Computed values

We ran r²SCAN+rVV10 on PH3 adsorbed on the fluorinated m-HfO2(-111) surface with a surface F density of 18.3 nm⁻² (molecular adsorption, coverage 0.76 nm⁻²) (remark: the surface is metastable, as it has a lower form; a bond of the surface opens) and found that its shortest bond from adsorbate P to surface Hf is 2.94 Å and its largest P-H bond length change upon adsorption is -0.013 Å.